Calculated properties

formula  space group  functional  E<sub>form</sub> [eV atom⁻¹]
Mn2 Pd3  C2/m  r2SCAN  -0.36